DFT results

Sr2B5O9(OH)·H2O (P1)
functional: r2SCAN
DOS effective mass m_d* of the conduction band: 0.60 m0
N_c at room temperature: 1.2e+19 per cm³
CB1–CB2 separation: 0.74 eV
hole effective mass m_h*: 11 m0
m_h* (DOS): 10 m0
VB effective density of states at room temperature: 8e+20 per cm³

Rb2VBr6 (Immm)
functional: r2SCAN+U+rVV10
DOS effective mass m_d* of the conduction band: 1.2 m0
N_c at room temperature: 3.2e+19 per cm³
spacing of the two lowest conduction bands in the spin channel of the CBM: 0.15 eV
absolute energy difference between the majority- and minority-spin conduction band edges: 0.96 eV
hole effective mass m_h*: 1.4 m0
m_h* (DOS): 2.8 m0

NASICON-type KHf2(PO4)3
functional: r2SCAN
DOS effective mass m_d* of the conduction band: 6.3 m0
N_c at room temperature: 3.9e+20 per cm³
CB1–CB2 separation: 0.00 eV
hole effective mass m_h*: 2.4 m0
m_h* (DOS): 2.5 m0
VB effective density of states at room temperature: 1e+20 per cm³

Ca4SbPO (I4mm)
functional: r2SCAN
DOS effective mass m_d* of the conduction band: 0.37 m0
N_c at room temperature: 5.7e+18 per cm³
CB1–CB2 separation: 0.47 eV
hole effective mass m_h*: 0.48 m0
m_h* (DOS): 1.1 m0
VB effective density of states at room temperature: 3.1e+19 per cm³

CsMo3O8 (P-3m1)
functional: r2SCAN+U
DOS effective mass m_d* of the conduction band: 5.2 m0
N_c at room temperature: 3e+20 per cm³
spacing of the two lowest conduction bands in the spin channel of the CBM: 0.09 eV
hole effective mass m_h*: 2.9 m0
m_h* (DOS): 7.2 m0
VB effective density of states at room temperature: 4.8e+20 per cm³

Mg2CoCl6 (P-31m)
functional: r2SCAN+U+rVV10
DOS effective mass m_d* of the conduction band: 10 m0
N_c at room temperature: 8.4e+20 per cm³
spacing of the two lowest conduction bands in the spin channel of the CBM: 0.70 eV
hole effective mass m_h*: 14 m0
m_h* (DOS): 21 m0
VB effective density of states at room temperature: 2.4e+21 per cm³

A-type Pm2O3
functional: r2SCAN
DOS effective mass m_d* of the conduction band: 1.2 m0
N_c at room temperature: 3.5e+19 per cm³
CB1–CB2 separation: 1.52 eV
hole effective mass m_h*: 1.7 m0
m_h* (DOS): 1.8 m0
VB effective density of states at room temperature: 6.1e+19 per cm³

TlSbP2Se6 (P2_1)
functional: r2SCAN+rVV10
DOS effective mass m_d* of the conduction band: 2.3 m0
N_c at room temperature: 8.9e+19 per cm³
CB1–CB2 separation: 0.00 eV
hole effective mass m_h*: 1.5 m0
m_h* (DOS): 2.0 m0
VB effective density of states at room temperature: 7.2e+19 per cm³

BaHfV2O8 (P-3m1)
functional: r2SCAN
DOS effective mass m_d* of the conduction band: 2.4 m0
N_c at room temperature: 9.2e+19 per cm³
CB1–CB2 separation: 0.00 eV
hole effective mass m_h*: 2.3 m0
m_h* (DOS): 4.1 m0
VB effective density of states at room temperature: 2.1e+20 per cm³

Li4SmTb3Se8 (R-3m)
functional: r2SCAN
DOS effective mass m_d* of the conduction band: 1.0 m0
N_c at room temperature: 2.5e+19 per cm³
CB1–CB2 separation: 0.00 eV
hole effective mass m_h*: 0.76 m0
m_h* (DOS): 2.0 m0
VB effective density of states at room temperature: 7.1e+19 per cm³

SrMnSn2Br8 (P2/m)
functional: r2SCAN+U+rVV10
DOS effective mass m_d* of the conduction band: 1.9 m0
N_c at room temperature: 6.6e+19 per cm³
spacing of the two lowest conduction bands in the spin channel of the CBM: 0.05 eV
hole effective mass m_h*: 1.0 m0
m_h* (DOS): 1.6 m0
VB effective density of states at room temperature: 5e+19 per cm³

Sr2MgAs2 (Ibam)
functional: r2SCAN+rVV10
DOS effective mass m_d* of the conduction band: 0.54 m0
N_c at room temperature: 9.9e+18 per cm³
CB1–CB2 separation: 0.00 eV
hole effective mass m_h*: 0.58 m0
m_h* (DOS): 0.78 m0
VB effective density of states at room temperature: 1.7e+19 per cm³

Na2BrF8 (C2/m)
functional: r2SCAN
DOS effective mass m_d* of the conduction band: 20 m0
N_c at room temperature: 2.2e+21 per cm³
spacing of the two lowest conduction bands in the spin channel of the CBM: 1.64 eV
absolute energy difference between the majority- and minority-spin conduction band edges: 1.64 eV
hole effective mass m_h*: 21 m0
m_h* (DOS): 18 m0

La2CoAlO6 (R-3)
functional: r2SCAN+U
DOS effective mass m_d* of the conduction band: 2.8 m0
N_c at room temperature: 1.2e+20 per cm³
CB1–CB2 separation: 0.74 eV
hole effective mass m_h*: 4.1 m0
m_h* (DOS): 12 m0
VB effective density of states at room temperature: 1e+21 per cm³

Li2CaPaSe4 (I-4m2)
functional: r2SCAN
DOS effective mass m_d* of the conduction band: 1.0 m0
N_c at room temperature: 2.6e+19 per cm³
spacing of the two lowest conduction bands in the spin channel of the CBM: 0.08 eV
m_h* (DOS): 27 m0
VB effective density of states at room temperature: 3.6e+21 per cm³
VB1–VB2 splitting in the spin channel of the VBM: 0.00 eV

ordered Cs0.2Rb0.8H (Immm)
functional: r2SCAN+rVV10
DOS effective mass m_d* of the conduction band: 1.1 m0
N_c at room temperature: 2.9e+19 per cm³
CB1–CB2 separation: 0.37 eV
hole effective mass m_h*: 1.1 m0
m_h* (DOS): 2.7 m0
VB effective density of states at room temperature: 1.1e+20 per cm³